We ran r2SCAN on an O atom (bonded to 1 Ga and 2 Zn; 3.57 Å from the defect) at an O vacancy (charge 0; the missing O was bonded to 2 In and 1 Zn; nearest metals Zn at 1.7 Å, In at 1.9 Å, In at 2.4 Å, Zn at 2.9 Å and Zn at 3.1 Å) in InGaZnO4 quenched into the amorphous state at 270 K ps⁻¹ (remark: such values missed their lab check; a learned potential made the glass) and found that its quadrupole coupling C_Q of ¹⁷O is 5.19 MHz and its field-gradient asymmetry η is 0.49.